Simulation summary

formula	symmetry	case	method	result
LiAuCl$_{2}$ (lithium gold chloride)	R$\bar{3}$m	-	PBE+D3(BJ)	hole effective mass m$_{h}$* harmonically averaged over directions 0.933 m_e
CoPdSi2	P21	-0.5% biaxial strain in the (001) plane	MACE-MPA-0 (machine-learned potential)	atomic volume 12.3 Å^3/atom
Li$_{2}$TaNbO$_{6}$ (lithium tantalum niobium oxide)	R3	(0001) plane strained biaxially by +1.5%	HSE06@PBE	calculated electronic band gap 6.00 eV
ordered Mg$_{0.5}$Cd$_{0.5}$Te	I$\bar{4}$2d	-	SevenNet-l3i5 (machine-learned potential)	E$_{f}$ -0.68 eV per atom
Ge$_{3}$C	P6$_{3}$mc	-	MS2	calculated electronic band gap 0.00 eV
Mg$_{3}$P$_{2}$ (magnesium phosphide)	P$\bar{3}$m1	-	PET-OMAD-S (machine-learned potential)	lowest Γ-point phonon frequency excluding acoustic modes (imaginary reported as negative) 155.5 cm-1
Ta2CS	Amm2	+1.6% biaxial strain in the (001) plane	MACE-MPA-0 (machine-learned potential)	energy relative to the unstrained structure 4.329 meV/atom; average in-plane normal stress (+ tensile, − compressive) 2.933 GPa
LiMgGa$_{2}$Ge$_{2}$ (lithium magnesium gallium germanide)	P3m1	-	DFT-PBE	density of electronic states g(E) within roughly 0.2 eV on either side of the Fermi level 0.289 states/eV per atom
K4PBr	R-3m	on the lattice of K4PCl	rev-vdW-DF2	calculated electronic band gap 0.00 eV
In$_{2}$O (indium oxide)	Pn$\bar{3}$m	-	DFT (LDA)	density of electronic states g(E) within roughly 0.2 eV on either side of the Fermi level 0.518 states/eV per atom; elastic stiffness c44 -12.24 GPa
Al$_{3}$P$_{2}$As	Imm2	lattice fixed to that of Ga$_{3}$P$_{2}$As	DFT-PBE	hole effective mass m$_{h}$* harmonically averaged over directions 0.346 m_e
cubic CaZrO$_{3}$	-	-	DFT-r2SCAN	electron effective mass 0.53 m_e